With the RPA on a second structure type (on r2SCAN's orbitals), we obtain for LaPdSb (space group F-43m) (type: ZrBeSi) a relative energy ΔE of the ZrBeSi structure type (RPA) of -17 meV atom⁻¹.